r2SCAN+rVV10 predicts that NbReSTe3 (P3m1) has a lattice constant a of 3.553 Å, a lattice constant c of 13.34 Å, a density of 7.901 g/cm³ and a mean distance to the nearest neighbour of 2.650 Å. SevenNet-l3i5 (machine-learned potential) predicts that HfSn3Se8 (Pmmm) (remark: doubtful: it relaxed to a cell whose proportions differ from the given one's by over 8%) has a shear modulus (Hill average) of 10.05 GPa and a Young's modulus (Hill average) of 28.10 GPa. DFT-PBE predicts that GeIn2O7Si (Cm) (+1.6% uniaxial strain along [001], other dimensions held) (remark: doubtful) has a hole mass (harmonic mean over directions) of 1.846 m_e. DFT-PBE gives Na6SiS (P-6m2) a density of states within about 0.2 eV of the Fermi level of 0.264 states/eV per atom.